First-principles data

r2SCAN run on amorphous ternary oxide containing indium and zinc in a mole ratio of 1 to 3, O atom (bonded to 1 In and 3 Zn; 3.62 Å from the defect) at an O vacancy holding one H (charge -1; as H on metal; the missing O was bonded to 3 In and 1 Zn; nearest metals Zn at 1.8 Å, In at 1.9 Å, Zn at 2.0 Å, In at 2.8 Å and In at 3.7 Å) (remark: not checked against measurements; a learned potential made the glass; it may ionize in a larger cell; metals trap two of the electrons, and in HSE06 such forms are almost never as stable as charge +1; includes a lasting rearrangement of the glass; without the cell's charged background, about 0.2 eV higher per unit of positive charge; with the core hole its sign may differ) finished: ΔEB(O 1s, initial state) with respect to the pristine-film O average = -0.08 eV, defect-induced initial-state shift in the O 1s binding energy of the same atom = -0.05 eV
r2SCAN run on amorphous ternary oxide containing gallium and zinc in a mole ratio of 1 to 5, O atom (bonded to 4 Zn; 2.83 Å from the defect) at interstitial H (charge -1; as H on metal; nearest metals Zn at 1.6 Å, Zn at 1.8 Å, Zn at 3.0 Å, Zn at 3.0 Å and Zn at 3.2 Å) (remark: not checked against measurements; a learned potential made the glass; usually not the lowest form at this charge; without the cell's charged background, about 0.2 eV higher per unit of positive charge; with the core hole its sign may differ) finished: ΔEB(O 1s, initial state) with respect to the pristine-film O average = 0.15 eV, defect-induced initial-state shift in the O 1s binding energy of the same atom = -0.27 eV
r2SCAN run on a-InGaZnO (In:Ga:Zn = 2:1:2), O atom (bonded to 2 In, 1 Ga and 1 Zn; to 2 In and 1 Ga without the defect; 2.94 Å from the defect) at an O vacancy holding two H (charge 0; as two H on metals; the missing O was bonded to 1 In, 1 Ga and 1 Zn; nearest metals Ga at 1.7 Å, Zn at 2.1 Å, In at 2.2 Å, Zn at 3.4 Å and Ga at 3.5 Å) (remark: not checked against measurements; a learned potential made the glass; with the core hole its sign may differ) finished: ΔEB(O 1s, initial state) with respect to the pristine-film O average = 0.08 eV, defect-induced initial-state shift in the O 1s binding energy of the same atom = 0.10 eV
r2SCAN run on amorphous ternary oxide containing indium and gallium in a mole ratio of 1 to 1, O atom (bonded to 1 In and 2 Ga; 3.45 Å from the defect) at an O vacancy holding one H (charge +1; as H on metal; the missing O was bonded to 1 In and 2 Ga; nearest metals Ga at 1.6 Å, In at 2.1 Å, Ga at 2.1 Å, In at 3.5 Å and Ga at 3.7 Å) (remark: not checked against measurements; a learned potential made the glass; without the cell's charged background, about 0.2 eV higher per unit of positive charge; with the core hole its sign may differ) finished: ΔEB(O 1s, initial state) with respect to the pristine-film O average = 0.33 eV, defect-induced initial-state shift in the O 1s binding energy of the same atom = 0.03 eV
r2SCAN run on a-InGaZnO (In:Ga:Zn = 3:2:1), O atom (bonded to 3 In and 1 Ga; 2.51 Å from the defect) at an O vacancy holding one H (charge +1; as H on metal; the missing O was bonded to 2 In, 1 Ga and 1 Zn; nearest metals Ga at 1.8 Å, Zn at 2.1 Å, In at 2.2 Å, In at 2.5 Å and In at 3.4 Å) (remark: not checked against measurements; a learned potential made the glass; without the cell's charged background, about 0.2 eV higher per unit of positive charge; with the core hole its sign may differ) finished: ΔEB(O 1s, initial state) with respect to the pristine-film O average = 0.15 eV, defect-induced initial-state shift in the O 1s binding energy of the same atom = 0.23 eV
r2SCAN run on amorphous In-Ga-Zn oxide (In:Ga:Zn = 1:4:1), O atom (bonded to 2 Ga and 1 Zn; 3.69 Å from the defect) at interstitial H (charge -1; as H on metal; nearest metals Zn at 1.6 Å, Ga at 1.8 Å, Ga at 2.4 Å, Ga at 2.8 Å and Ga at 2.9 Å) (remark: not checked against measurements; a learned potential made the glass; usually not the lowest form at this charge; includes a lasting rearrangement of the glass; without the cell's charged background, about 0.2 eV higher per unit of positive charge; with the core hole its sign may differ) finished: ΔEB(O 1s, initial state) with respect to the pristine-film O average = -0.37 eV, defect-induced initial-state shift in the O 1s binding energy of the same atom = -0.21 eV
r2SCAN run on amorphous ternary oxide containing indium and zinc in a mole ratio of 1 to 2, O atom (bonded to 2 In and 2 Zn; 2.86 Å from the defect) at an O vacancy holding two H (charge +2; as one H on metal and a hydroxyl; the missing O was bonded to 2 In and 2 Zn; nearest metals Zn at 1.9 Å, In at 2.4 Å, Zn at 2.7 Å, In at 2.7 Å and Zn at 3.1 Å) (remark: not checked against measurements; a learned potential made the glass; without the cell's charged background, about 0.2 eV higher per unit of positive charge; with the core hole its sign may differ) finished: ΔEB(O 1s, initial state) with respect to the pristine-film O average = 0.17 eV, defect-induced initial-state shift in the O 1s binding energy of the same atom = 0.39 eV
r2SCAN run on amorphous ternary oxide containing indium and gallium in a mole ratio of 1 to 5, O atom (bonded to 3 Ga; 2.84 Å from the defect) at an O vacancy with one H 3.2 Å away (charge -1; as H on metal; the missing O was bonded to 3 Ga; the metals nearest to the vacant site are Ga at 1.6 Å, In at 1.8 Å, Ga at 2.1 Å, Ga at 3.1 Å and Ga at 3.4 Å) (remark: not checked against measurements; a learned potential made the glass; metals trap two of the electrons, and in HSE06 such forms are almost never as stable as charge +1; without the cell's charged background, about 0.2 eV higher per unit of positive charge; with the core hole its sign may differ) finished: ΔEB(O 1s, initial state) with respect to the pristine-film O average = 0.67 eV, defect-induced initial-state shift in the O 1s binding energy of the same atom = 0.42 eV